When the reaction Ru(C6H6)(chd) → Ru(C6H6)* + chd (with further changes of bonds; Ru(C6H6)(chd) = (benzene)(1,3-cyclohexadiene)ruthenium) on a-Al2O3 with an OH site density of 7.2 sites/nm² (at a gas pressure of 10 Pa, in a 1.11 nm² simulation cell) is calculated with transition-state theory on r2SCAN+rVV10 (remark: this method missed its lab check on sticking probabilities; a lower path may exist; crowded by its periodic images; includes a surface proton's move; one patch of a glass that a learned potential made; other bonds change too; the slab has a lower form; with estimated vibrations), the log10 of the net rate per site in s⁻¹, ignoring competing reactions (150 °C) is -16.2, the log10 of the net rate per site in s⁻¹, ignoring competing reactions (250 °C) is -13.6, the log10 of the net rate per site in s⁻¹, ignoring competing reactions (350 °C) is -11.8 and the log10 of the net rate per site in s⁻¹, ignoring competing reactions (450 °C) is -10.5.
We ran transition-state theory on r2SCAN+rVV10 on the reaction O-H* + Ir(acac)3 → O-Ir(acac)2* + Hacac (Ir(acac)3 = tris(acetylacetonato)iridium) at a full inhibitor layer of (dimethylamino)trimethylsilane (bound by SiMe3(NMe2) + H* → SiC3H9* + C2H7N; 0.7 per nm²) on methylated amorphous SiO2 (a model of SiOCH), with 2.8 Si-CH3 and 1.4 OH per nm² (1.45 nm² cell, gas at 10 Pa) (remark: not checked against measurements; crowded by its periodic images; one patch of a glass that a learned potential made; the product can fall back, so it assumes a further step that takes 1 s; the slab may have a lower form; with estimated vibrations) and found that its log10 of the net rate per site in s⁻¹, ignoring competing reactions (150 °C) is -26.3, its log10 of the net rate per site in s⁻¹, ignoring competing reactions (250 °C) is -22.5 and its log10 of the net rate per site in s⁻¹, ignoring competing reactions (350 °C) is -18.9.
We ran transition-state theory on optB88-vdW//r2SCAN+rVV10 on the reaction O-H* + MoO2Cl2 → O-MoO2Cl* + HCl at a full inhibitor layer of (dimethylamino)trimethylsilane (bound by SiMe3(NMe2) + H* → SiC3H9* + C2H7N; 2.0 per nm²), less one molecule per cell, on β-phase Si3N4(0001) covered by 6.0 OH and 6.0 NH per nm² (at a gas pressure of 10 Pa, in a 1.50 nm² simulation cell) (remark: not checked against measurements; the slab has a lower form; with estimated vibrations) and found that its log10 of the net rate per site in s⁻¹, ignoring competing reactions (250 °C) is 1.1, its log10 of the net rate per site in s⁻¹, ignoring competing reactions (400 °C) is 0.9 and its log10 of the net rate per site in s⁻¹, ignoring competing reactions (550 °C) is 0.8.
When the reaction PhNMe2 → C8H10N* + H* (by C-H scission; PhNMe2 = N,N-dimethylaniline) on bare Ru(0001) surface (at a gas pressure of 10 Pa, in a 1.01 nm² simulation cell) is calculated with transition-state theory on r2SCAN+rVV10 (remark: this method missed its lab check on sticking probabilities; assumes that the H is carried off), the log10 of the net rate per site in s⁻¹, ignoring competing reactions (150 °C) is 4.3, the log10 of the net rate per site in s⁻¹, ignoring competing reactions (250 °C) is 4.3, the log10 of the net rate per site in s⁻¹, ignoring competing reactions (350 °C) is 4.3 and the log10 of the net rate per site in s⁻¹, ignoring competing reactions (450 °C) is 4.3.